DFT results

DFT (r2SCAN) predicts that La₂MgCo₅B₂ (P4/mbm) has a partial DOS of La 5d states at E_F per eV and La atom of 0.21, a partial DOS of La 4f states at E_F per eV and La atom of 0.037, a partial DOS of Co 3d states at E_F per eV and Co atom of 0.31 and a partial DOS of B 2p states at E_F per eV and B atom of 0.15.
r2SCAN+rVV10 shifted to the HSE06 gap predicts that C₆H₄N₂O₂S (P2₁/c) has a direct absorption onset at α = 1 μm⁻¹ of 3.58 eV, a calculated E_onset − E_g of 0.00 eV, a direct absorption onset at α = 10 μm⁻¹ of 3.62 eV, a direct absorption coefficient at 589 nm of 0.00 per μm and an ideal solar cell efficiency η (thickness L = 0.5 μm, direct absorption) of 1.0 %.
DFT (r2SCAN) gives Ni₃Ir (Imm2) an atomic volume of 12 Å3/atom.
DFT (r2SCAN) predicts that TiVMnFe (P4mm) has a plasma energy of 4.82 eV, a Fermi velocity v_F (rms) of 4.54 ×10⁵ m/s, a ρ_0 × λ of 10.8 ×10⁻¹⁶ Ω m², a min. plasma freq. of 4.62 eV, a plasma frequency along the direction where it is highest of 5.20 eV and a ρ_0λ along the best axis of 10.2 ×10⁻¹⁶ Ω m².